First-principles data

At the r2SCAN+rVV10 level, rhombohedral TlCrS2 (space group R-3m) shows a bulk modulus K of 69 GPa.
According to r2SCAN+rVV10, the (112) face of tetragonal ordered ZnSe0.5S0.5 (space group P-4m2) has an ionization potential (IP) of 6.1 eV.